compound; system; functional; remark; largest change in C–C bond distance upon adsorption [angstrom]
GaEt3 adsorbed on bare RuAl(110); coverage 1.00 per nm², intact; r2SCAN+rVV10; "partly dissociated, with a bond stretched by over 18%; at best metastable, as a reacted form is lower in r2SCAN+rVV10"; -0.010